With HSE06 on r2SCAN+rVV10 geometries, we obtain for an unsupported 3-cation-layer (111) slab cleaved from ferroelectric o-ZrO$_2$ (Pca21) (polarization along c, 1 OH⁻ adsorbed on the positive surface and 1 H⁺ on the negative surface per 46 Å² cell) (remark: not checked against measurements; sensitive to the arrangement of H) a vacuum level difference between the polar faces (positive minus negative) of 0.37 eV and a shift in bulk-based ionization potential from the bare-slab value (averaged over both surfaces) of -0.58 eV.